First-principles data

Q: What does r2SCAN, with the LDA for the positron give for spinel cadmium ferrite?
A: The positron lifetime in the perfect crystal is 149.7 ps.

Task: estimate the r2SCAN, with the LDA for the positron result for L10 FeNi (P4/mmm).
Answer: positron lifetime in the perfect crystal 98 ps